First-principles data

We ran DFT (r2SCAN) on Cr6Pt [C2/m] and found that its E<sub>f</sub> is 0.17 eV/atom.
We ran DFT (r2SCAN) on Ba<sub>3</sub>Sn<sub>2</sub> [P4<sub>3</sub>2<sub>1</sub>2, tetragonal] and found that its E<sub>f</sub> is -0.80 eV/atom.
We ran HSE06+D3 on CuFeGaO<sub>5</sub>Rh [P3m1, trigonal] and found that its E<sub>f</sub> is -1.31 eV/atom.
When terbium trihydride [Pm-3n, cubic] is calculated with DFT (r2SCAN), the E<sub>f</sub> is -0.66 eV/atom.
When CRu<sub>4</sub> [P-3m1, trigonal] is calculated with DFT (r2SCAN), the E<sub>f</sub> is 0.08 eV/atom.
When GeO<sub>5</sub>Ti<sub>2</sub> [P-3, trigonal] is calculated with r2SCAN+U, the E<sub>f</sub> is -2.74 eV/atom.
When CdCu<sub>2</sub>O<sub>2</sub> [P-4c2, tetragonal] is calculated with r2SCAN+rVV10, the E<sub>f</sub> is -0.69 eV/atom.
When GaP<sub>3</sub>Y<sub>2</sub> [Pmn2<sub>1</sub>, orthorhombic] is calculated with r2SCAN+rVV10, the E<sub>f</sub> is -1.38 eV/atom.